Computed values

crystal & symmetry & functional & result \\
\hline
IrNiP & P4/nmm & DFT (PBEsol) & density of states within about 0.2 eV of the Fermi energy 0.105 states/eV per atom; Hill shear modulus 84.29 GPa; isotropic Young's modulus in the Voigt–Reuss–Hill (VRH) scheme 229.1 GPa; elastic tensor component C11 350.2 GPa; elastic tensor component C12 208.9 GPa; elastic tensor component C13 217.2 GPa \\
Nb2C3 & Cmcm & PET-MAD-S 1.6 (machine-learned potential) & lowest zone-center optical phonon frequency (negative if imaginary) -201.0 cm⁻¹ \\